Calculated properties

HSE06@PBE predicts that the (100) surface plane of Mg<sub>2</sub>Cd<sub>2</sub>HgTeSe<sub>4</sub> (C2) (19.4 Å thick film) (remark: doubtful: the cells may differ in a second way, such as a distortion that only some of them made, so their differences needn't come from the stated change) has an electron affinity χ of 4.5 eV. SevenNet-0 (machine-learned potential) predicts that substitutional Zn on the In site (Zn<sub>In</sub>) in Sc<sub>6</sub>CdIn (P-6m2) (1 of 6 replaced) has a substitution energy of 0.8 eV. HSE06@PBE predicts that the (100) surface plane of theta-alumina (C2/m) (22.9 Å thick film) has a valence band maximum below the vacuum level of 8.1 eV. GFN1-xTB (tight binding) predicts that Si<sub>3</sub>C (R-3m) has a density of states within about 0.4 eV of the Fermi energy of 0.131 states/eV per atom. HSE06 hybrid DFT predicts that substitutional Sb on the Mo site (Sb<sub>Mo</sub>) in ordered Mo<sub>0.5</sub>W<sub>0.5</sub>Se<sub>2</sub> (P-3m1) (25% Sb-doped) (remark: doubtful) has a net spin magnetic moment per cell of 0.375 μ_B and a maximum atom-resolved spin moment of 0.160 μ_B. DFT (PBE) predicts that CuAl<sub>4</sub> (I4/mmm) (remark: doubtful) has a density of states within about 0.4 eV of the Fermi energy of 0.324 states/eV per atom. DFT (PBE) predicts that a neutral missing As atom (V<sub>As</sub>) in cubic boron arsenide (cell size N<sub>atoms</sub> = 54) (remark: doubtful) has a net spin magnetic moment per cell of 0.925 μ_B. HSE06 hybrid DFT predicts that substitutional Br on the O site (Br<sub>O</sub>) in titanium dioxide (TiO<sub>2</sub>) (P6<sub>2</sub>22) (16.7% Br-doped) has a calculated max. energy gap near E<sub>F</sub> of 3.377 eV, a calculated E<sub>LUMO</sub> − E<sub>HOMO</sub> of 0.978 eV, a net spin magnetic moment per cell of 1 μ_B and a maximum atom-resolved spin moment of 0.333 μ_B. Experimentally, undoped TiO2 (phase not stated) has a band gap of 3.0 eV (bulk). PET-OMat-S (machine-learned potential) gives W3MoSi8 (P2/m) a G<sub>Hill</sub> of 159.4 GPa, a Young's modulus (Voigt–Reuss–Hill average) of 382.2 GPa and a Poisson's ratio ν<sub>H</sub> in the Hill approximation of 0.199. PET-MAD-S 1.6 (machine-learned potential) gives YSeH (P-6m2) a mean atomic volume of 17 Å^3/atom. r2SCAN meta-GGA gives the Cr_Te[0] defect (site 2 of 4) in a sheet of VCr2SeSTe4 (27-atom simulation cell) (remark: not the ground state; doubtful) a density of states within about 0.4 eV of the Fermi energy of 0.447 states/eV per atom, a spin polarization near E<sub>F</sub> of 14.80 %, a net spin magnetic moment per cell of 14.64 μ_B and a maximum atom-resolved spin moment of 2.822 μ_B. r2SCAN meta-GGA gives the (110) surface plane of alpha-thorium disilicide (5.8 Å thick film) a surface energy σ of 1.0 J/m^2. DFT (PBEsol) gives ordered HgS<sub>0.5</sub>Te<sub>0.5</sub> (R3m) a cell parameter a of 4.384 Å and a c-axis lattice parameter of 21.58 Å. PBE+D3(BJ) gives an atomically thin sheet of titanium disulfide (TiS<sub>2</sub>) (P-3m1) (thickness of 5 layers) a cleaving energy of 0.6 J/m^2. DFT (PBEsol) predicts that In<sub>6</sub>AlGaP<sub>2</sub>Sb<sub>6</sub> (Imm2) has a mean atomic volume of 31 Å^3/atom. DFT (PBE) gives ordered InBr<sub>0.5</sub>Cl<sub>0.5</sub> (Pm) a highest Γ-point phonon frequency of the simulation cell of 121.7 1/cm.